First-principles data

| Compound | Symmetry | Case | Functional | Remark | Result |
|---|---|---|---|---|---|
| magnesium aluminium oxide | Fd-3m, No. 227 | spinel lattice, stretched along [110], with transverse and shear stresses relaxed | GGA-PBEsol | - | true stress at 15% tensile strain 22.6 GPa |
| the gas-phase protolysis In(CH3)I2 + HI → InI3 + CH4 | - | - | ωB97X-D3(BJ) | - | 298 K reaction entropy at 1 bar -28.0 J/(mol K); ΔZPE of reaction 11.0 kJ mol⁻¹ |
| TiO$_{2}$ in the rutile structure with Ti partially replaced by Y and V (1 and 1, respectively, in 16 formula units) | - | lowest-energy config. found, stress = 0, SG P1, ideal rutile axes, a ≤ b | LDA | not checked against measurements; the rutile cell can't hold a distortion that may lower it | a 4.571 Å; unit-cell edge length b 4.574 Å; cell length c 2.951 Å; V$_{f}$.u. 30.84 Å3; largest deviation of α, β or γ from 90° 0.5 degrees |
| solid Ni(C8H16N3S2)2 (C8H16N3S2 has SMILES CCN(CC)C([S-])=NC(=S)N(C)C) | - | P21/c molecular crystal with 2 formula units in the primitive unit cell | rev-vdW-DF2 | this method missed its lab check on differences between like compounds; melting and decomposition are ignored; this method overstates metal-organics' vapor pressures, on average over tenfold; a very soft mode may overstate the entropy and pressure; this functional's sublimation energies depend on the pseudopotentials | log10 of the vapor pressure in Pa at 25 °C -16.6; log10 of the vapor pressure in Pa at 275 °C 0.8; log10 of the vapor pressure in Pa at 325 °C 2.5; log10 of the vapor pressure in Pa at 375 °C 3.9; sublimation temperature T$_{sub}$ at a vapour pressure of 1 mmHg 587 K |
| Ga$_{2}$O$_{3}$ (amorphous) | - | O atom (bonded to 3 Ga; 3.95 Å from the defect) at an O vacancy holding one H (charge +1; as H on metal; the missing O was bonded to 3 Ga; nearest metals Ga at 1.9 Å, Ga at 2.1 Å, Ga at 2.1 Å, Ga at 3.0 Å and Ga at 3.2 Å) | LAK on r2SCAN geometries | such values missed their lab check; a learned potential made the glass | C_Q(¹⁷O) 4.26 MHz |
| indium gallium zinc oxide | P2/m, No. 10 | $\mathrm{F_{i}}$-$\mathrm{Li_{Zn}}$, Ga and Zn ordered in rows, charge -1, spin 1/2, about C1 symmetry, nucleus: Ga with 4 O at 1.82 to 1.87 Å, 1.82 Å from the atom with the most spin | HSE | the isotropic part lacks core polarization | Fermi contact term for ⁶⁹Ga -88.5 MHz; ⁶⁹Ga anisotropic hyperfine parameter b (A∥ = a + 2b) 1.62 MHz |
| reaction [CeF2(H2O)6]²⁺ ⇌ [CeF2(OH)(H2O)4]⁺ + H2O + H⁺ in aqueous solution | - | - | ωB97M-V/SMD//B3LYP-D4 with 12 explicit outer waters | this method missed its lab check; the method's mean absolute error on like measurements is 1.6 log units | ionisation constant pKa at 25 °C 3.5; standard-state reaction Gibbs free energy (25 °C) 20.0 kJ mol⁻¹ |
| nitrided SiO$_{2}$ on Si$_{0.75}$Ge$_{0.25}$(110) biaxially strained to Si | - | O atom (bonded to 2 Si at 1.60 to 1.66 Å with an angle of 157°; 3.1 Å from the defect's centre; 0.7 Å into the amorphous SiO2 from the interface) at a Si dangling bond (backed by two Si and one Ge) (charge -1; 0.3 Å into the Si0.75Ge0.25 from the interface) in a stack | HSE | one small model of the interface | ground-state IAO charge of O -0.91 e |